First-principles data

Task: estimate the ωB97X-D3(BJ) result for the gas-phase oxidative addition of CH₃OH to Rh(acac)(CO) to give RhH(CH₃O)(acac)(CO) (acac: acetylacetonate).
Answer: activation entropy at 298 K and 1 bar (from separated reactants, singlet path) -173.7 J/(mol K) and zero-point contribution to the activation enthalpy (from separated reactants, singlet path) -5.2 kJ/mol

Q: What does ωB97X-D3(BJ) give for the gas-phase protolysis Co(CH2CHCH2)(CO)3 + CH3OH → Co(CH3O)(CO)3 + CH3CHCH2?
A: The activation entropy at 298 K and 1 bar (from separated reactants, triplet path) is -114.0 J/(mol K) and the zero-point contribution to the activation enthalpy (from separated reactants, triplet path) is -21.1 kJ/mol.

Q: What does ωB97X-D3(BJ) (ωB97X-V for some structures) give for the gas-phase reaction MoO2Br2 + Si(NH2)4 → MoO(OSi(NH2)3)(NH2)Br2 (second reactant: a molecular model of an amino group; surface modeled: silicon nitride) (remark: another of the model's groups binds in the highest saddle, which may lie too low)?
A: The activation entropy at 298 K and 1 bar (from separated reactants, singlet path) is -200.6 J/(mol K) and the zero-point contribution to the activation enthalpy (from separated reactants, singlet path) is 10.4 kJ/mol.

Q: What does ωB97X-D3(BJ) give for the gas-phase oxidative addition Ir(Me-amd)(CO)2 + H2 → IrH2(Me-amd)(CO)2 (Me-amd: N,N'-dimethylacetamidinate)?
A: The activation entropy at 298 K and 1 bar (from separated reactants, singlet path) is -123.3 J/(mol K) and the zero-point contribution to the activation enthalpy (from separated reactants, singlet path) is 10.6 kJ/mol.

Q: What does ωB97X-D3(BJ) give for the gas-phase reaction MoO2Br2 + SiH3OH → MoO(OSiH3)(OH)Br2 (second reactant: a molecular model of a lone silanol, in its smallest model; surface modeled: silica)?
A: The activation entropy at 298 K and 1 bar (from separated reactants, singlet path) is -174.0 J/(mol K) and the zero-point contribution to the activation enthalpy (from separated reactants, singlet path) is -4.2 kJ/mol.

Task: estimate the ωB97X-D3(BJ) result for the gas-phase protolysis WOCl4 + (CH3)3CNH2 → WO((CH3)3CNH)Cl3 + HCl.
Answer: activation entropy at 298 K and 1 bar (from separated reactants, singlet path) -179.3 J/(mol K) and zero-point contribution to the activation enthalpy (from separated reactants, singlet path) -8.7 kJ/mol

Q: What does ωB97X-D3(BJ) give for the gas-phase ligand exchange Ga(CH3)3 + SiH2Cl2 → Ga(CH3)2Cl + SiH2ClCH3?
A: The activation entropy at 298 K and 1 bar (from separated reactants, singlet path) is -184.9 J/(mol K) and the zero-point contribution to the activation enthalpy (from separated reactants, singlet path) is 8.3 kJ/mol.

Task: estimate the ωB97X-D3(BJ) result for the gas-phase oxidative addition Ir(C2H4)Cp + H2O → IrH(C2H4)Cp(OH).
Answer: activation entropy at 298 K and 1 bar (from separated reactants, singlet path) -157.4 J/(mol K) and zero-point contribution to the activation enthalpy (from separated reactants, singlet path) 2.6 kJ/mol

Task: estimate the ωB97X-D3(BJ) result for the gas-phase abstraction Pt(MeCp)(CH3)3 + OH → Pt(cyclo[C(CH2)CHCHCHCH])(CH3)3 + H2O.
Answer: activation entropy at 298 K and 1 bar (from separated reactants, doublet path) -150.1 J/(mol K) and zero-point contribution to the activation enthalpy (from separated reactants, doublet path) -3.2 kJ/mol

Task: estimate the ωB97X-D3(BJ) result for the gas-phase protolysis Pt(CH3)2(cod) + HCl → Pt(CH3)(cod)Cl + CH4 (cod: 1,5-cyclooctadiene).
Answer: activation entropy at 298 K and 1 bar (from separated reactants, singlet path) -146.1 J/(mol K) and zero-point contribution to the activation enthalpy (from separated reactants, singlet path) 1.9 kJ/mol

Task: estimate the ωB97X-D3(BJ) result for the gas-phase reaction MoOCl4 + Si(OH)(CH3)(OSiH3)2 → MoO(OSi(CH3)(OSiH3)2)Cl3 + HCl (second reactant: a molecular model of a silanol beside a methyl; surface modeled: a low-k organosilicate).
Answer: activation entropy at 298 K and 1 bar (from separated reactants, singlet path) -212.0 J/(mol K) and zero-point contribution to the activation enthalpy (from separated reactants, singlet path) -6.7 kJ/mol

Q: What does ωB97X-D3(BJ) give for the gas-phase oxygen transfer MoO3 + CO → MoO2 + CO2?
A: The activation entropy at 298 K and 1 bar (from separated reactants, triplet path) is -116.5 J/(mol K) and the zero-point contribution to the activation enthalpy (from separated reactants, triplet path) is 1.0 kJ/mol.

Task: estimate the ωB97X-D3(BJ) result for the gas-phase reaction WCl5 + cyclo[NHSiH2NHSiH2] → W(NHSiH2NHSiH2Cl)Cl4 (second reactant: a molecular model of a silazane ring of two Si; surface modeled: silicon nitride) (remark: a structure keeps a stray imaginary mode).
Answer: activation entropy at 298 K and 1 bar (from separated reactants, doublet path) -190.8 J/(mol K) and zero-point contribution to the activation enthalpy (from separated reactants, doublet path) 10.2 kJ/mol

Task: estimate the ωB97X-D3(BJ) result for the gas-phase abstraction Ru(cymene)(chd) + OH → Ru(cyclo[C(CH(CH3)2)CHCHC(CH2)CHCH])(chd) + H2O (chd: 1,3-cyclohexadiene, cymene: p-cymene).
Answer: activation entropy at 298 K and 1 bar (from separated reactants, doublet path) -160.7 J/(mol K) and zero-point contribution to the activation enthalpy (from separated reactants, doublet path) -0.6 kJ/mol

Q: What does ωB97X-D3(BJ) give for the gas-phase reaction H2O + Si(CH3)(OSiH3)3 → CH4 + Si(OH)(OSiH3)3 (second reactant: a molecular model of a methyl; surface modeled: a low-k organosilicate)?
A: The activation entropy at 298 K and 1 bar (from separated reactants, singlet path) is -173.5 J/(mol K) and the zero-point contribution to the activation enthalpy (from separated reactants, singlet path) is 1.4 kJ/mol.

Task: estimate the ωB97X-D3(BJ) result for the gas-phase reaction HfCl4 + C6H5OH → Hf(OC6H5)Cl3 + HCl (second reactant: a molecular model of a phenolic hydroxyl; surface modeled: an oxidised carbon mask, or a resist).
Answer: activation entropy at 298 K and 1 bar (from separated reactants, singlet path) -155.3 J/(mol K) and zero-point contribution to the activation enthalpy (from separated reactants, singlet path) -12.0 kJ/mol

Q: What does ωB97X-D3(BJ) give for the gas-phase reaction of Cu(dmap)2 with atomic hydrogen to give Cu(CH₃N(CH₂)CH₂CH(CH₃)O)(dmap) and H₂ (dmap: 1-dimethylamino-2-propoxide) (remark: spin-contaminated)?
A: The activation entropy at 298 K and 1 bar (from separated reactants, singlet path) is -99.8 J/(mol K) and the zero-point contribution to the activation enthalpy (from separated reactants, singlet path) is -2.9 kJ/mol.

Task: estimate the ωB97X-D3(BJ) result for the gas-phase ligand exchange Si(CH3)3(N(CH3)2) + Al(CH3)3 → Si(CH3)4 + Al(N(CH3)2)(CH3)2.
Answer: activation entropy at 298 K and 1 bar (from separated reactants, singlet path) -238.1 J/(mol K) and zero-point contribution to the activation enthalpy (from separated reactants, singlet path) 16.7 kJ/mol

Task: estimate the ωB97X-D3(BJ) result for the gas-phase reaction C6H5NH2 + Si(NH2)4 → NH3 + Si(NH2)3(NHC6H5) (second reactant: a molecular model of an amino group; surface modeled: silicon nitride).
Answer: activation entropy at 298 K and 1 bar (from separated reactants, singlet path) -174.9 J/(mol K) and zero-point contribution to the activation enthalpy (from separated reactants, singlet path) -2.1 kJ/mol

Task: estimate the ωB97X-D3(BJ) result for the gas-phase reaction CoCp(CO) + Si(OH)(NH2)3 → CoH(OSi(NH2)3)Cp(CO) (second reactant: a molecular model of a silanol on nitride; surface modeled: silicon nitride).
Answer: activation entropy at 298 K and 1 bar (from separated reactants, singlet path) -203.6 J/(mol K) and zero-point contribution to the activation enthalpy (from separated reactants, singlet path) -3.5 kJ/mol

Q: What does ωB97X-D3(BJ) give for the gas-phase reaction SiHCl₃ + HCOOH → SiHCl₂OCHO + HCl?
A: The activation entropy at 298 K and 1 bar (from separated reactants, singlet path) is -175.9 J/(mol K) and the zero-point contribution to the activation enthalpy (from separated reactants, singlet path) is 4.0 kJ/mol.

Task: estimate the ωB97X-D3(BJ) result for the gas-phase ligand exchange MoO2Cl2 + SiH3N(CH3)2 → MoO2(N(CH3)2)Cl + SiH3Cl.
Answer: activation entropy at 298 K and 1 bar (from separated reactants, singlet path) -199.5 J/(mol K) and zero-point contribution to the activation enthalpy (from separated reactants, singlet path) 6.8 kJ/mol

Q: What does ωB97X-D3(BJ) give for the gas-phase reaction Hf(N(CH3)2)3Cp + SiH3NHSiH3 → Hf(N(SiH3)2)(N(CH3)2)3 + CpH (second reactant: a molecular model of an imide bridge; surface modeled: silicon nitride)?
A: The activation entropy at 298 K and 1 bar (from separated reactants, singlet path) is -219.4 J/(mol K) and the zero-point contribution to the activation enthalpy (from separated reactants, singlet path) is -4.9 kJ/mol.

Task: estimate the ωB97X-D3(BJ) result for the gas-phase reaction HfI4 + SiH3NHSiH3 → Hf(N(SiH3)2)I3 + HI (second reactant: a molecular model of an imide bridge; surface modeled: silicon nitride) (remark: another of the model's groups binds in the highest saddle, which may lie too low).
Answer: activation entropy at 298 K and 1 bar (from separated reactants, singlet path) -181.6 J/(mol K) and zero-point contribution to the activation enthalpy (from separated reactants, singlet path) -9.6 kJ/mol